Calculated properties

HSE06-D3(BJ)//r2SCAN+rVV10 predicts that the reaction BuPO3H2 → O2P(OH)Bu* + H* (by O-H scission, opening one of the surface's Si-O bonds; BuPO3H2 = butylphosphonic acid) on amorphous SiO2 with 4.1 OH per nm² (1.45 nm² cell) (remark: not checked against measurements; one patch of a glass that a learned potential made; the slab has a lower form) has a reaction energy (from the separated reactants to the adsorbed products, with the surface annealed) of -1.51 eV.